Computed values

Calculations on the band of the O-H stretch of OH bonded to Si (one mode per cell) at the reacting site before the step Zr-O-H* + HfCl4 → Zr-O-HfCl3* + HCl (earlier: ZrCl4 binds at O-H and loses Cl as HCl, then H2O replaces the grafted group's Cl with OH, releasing HCl (three times)) on hydroxylated (101) face of α-cristobalite SiO$_2$ with 4.9 OH nm⁻² present as single silanols (computational cell 1.6 nm² in area) with DFT (PBEsol) (remark: not checked against measurements) yield an out-of-plane IR intensity per cell of 6.6 km/mol.